DFT results

Task: estimate the BEEF-vdW result for silicon monotelluride (Cmc2₁) (relaxed from Cmc2_1).
Answer: shear modulus (VRH average) 12.83 GPa, E_Hill 31.01 GPa and Poisson's ratio νH in the Hill approximation 0.208

Q: What does PET-OMat-S (machine-learned potential) give for PtTiIr₂Ca₄N₄ (Fmmm)?
A: The shear modulus (VRH average) is 59.87 GPa, the E_Hill is 152.0 GPa, the Poisson's ratio νH in the Hill approximation is 0.269, the longitudinal acoustic velocity (polycrystalline average) is 5.187 km/s, the vt (polycrystal) is 2.915 km/s and the Debye temperature from elastic wave velocities is 378.8 K.

Q: What does LDA give for Bi₂SrS₄ (R3̄m) (fixed CaBi₂S₄ cell)?
A: The shear modulus (VRH average) is 35.74 GPa, the E_Hill is 92.26 GPa, the C11 is 125.4 GPa, the C12 is 42.26 GPa and the C13 is 57.48 GPa.

Task: estimate the WC result for CuAu-ordered CuInS2 (P-4m2).
Answer: shear modulus (VRH average) 25.76 GPa, E_Hill 69.52 GPa, C11 123.4 GPa, C12 43.04 GPa, C13 65.67 GPa and C33 96.41 GPa

Q: What does MACE-MPA-0 (machine-learned potential) give for ZnCd₂Mg₂Se₅ (R3m)?
A: The shear modulus (VRH average) is 25.99 GPa, the E_Hill is 68.46 GPa, the C11 is 94.85 GPa, the C12 is 51.12 GPa, the C13 is 40.93 GPa and the C33 is 104.9 GPa.

Task: estimate the PET-MAD-S 1.6 (machine-learned potential) result for ZnGa2Po4 (Aem2).
Answer: shear modulus (VRH average) 16.91 GPa, E_Hill 43.00 GPa, max. Γ phonon freq. (computed cell) 201.8 cm^-1, relative energy E_rel (reference: I4̄ ordering) 5.133 meV per atom, Poisson's ratio νH in the Hill approximation 0.271 and longitudinal acoustic velocity (polycrystalline average) 2.685 km/s

Q: What does PET-OMat-S (machine-learned potential) give for In3P2As (I4/mmm)?
A: The shear modulus (VRH average) is 27.80 GPa, the E_Hill is 72.35 GPa, the C11 is 98.18 GPa, the C12 is 58.78 GPa, the C13 is 26.15 GPa and the C33 is 127.4 GPa.

Task: estimate the SevenNet-l3i5+D3(BJ) (machine-learned potential) result for C₅H₈BrIN₂OTe (P1̄).
Answer: shear modulus (VRH average) 5.78 GPa, E_Hill 15.44 GPa and Poisson's ratio νH in the Hill approximation 0.337